DFT results

crystal  symmetry  functional  result  experimental value
iridium (Ir)  #223  r2SCAN meta-GGA  crystal density 21.59 g/cm³; E_hull (compound itself excluded from the hull) 553 meV/atom; cohesive energy 6.57 eV atom⁻¹; N(E_F) 1.40 per eV per atom  Ir (ccp, Fm-3m): density = 22.65 g/cm³ (293 K); Ir (fcc, Fm-3m): cohesive energy = 6.94 eV per atom
half-Heusler titanium cobalt antimonide  -  r²SCAN+rVV10  crystal density 7.64 g/cm³; E_hull (compound itself excluded from the hull) -284 meV/atom; cohesive energy 4.90 eV atom⁻¹  -
GaTaTe  P4/nmm  r2SCAN meta-GGA  crystal density 9.60 g/cm³; E_hull (compound itself excluded from the hull) 169 meV/atom; cohesive energy 4.60 eV atom⁻¹; N(E_F) 0.36 per eV per atom  -
FeNiB  #69  r2SCAN meta-GGA  crystal density 7.83 g/cm³; E_hull (compound itself excluded from the hull) 55 meV/atom; cohesive energy 5.38 eV atom⁻¹; N(E_F) 0.56 per eV per atom  -
CsHf24Sb20Te8  #187  r²SCAN+rVV10  crystal density 8.59 g/cm³; E_hull (compound itself excluded from the hull) 42 meV/atom; cohesive energy 5.18 eV atom⁻¹; N(E_F) 0.44 per eV per atom  -
Mg2TlSn2As5  #1  r2SCAN meta-GGA  crystal density 5.08 g/cm³; E_hull (compound itself excluded from the hull) 37 meV/atom; cohesive energy 2.94 eV atom⁻¹  -
Tl4MgTe3  I4/mcm  r²SCAN+rVV10  crystal density 8.37 g/cm³; cohesive energy 2.79 eV atom⁻¹; N(E_F) 0.007 per eV per atom  -
RbAlW2O8  P-3m1  r2SCAN meta-GGA  crystal density 5.02 g/cm³; cohesive energy 6.14 eV atom⁻¹  -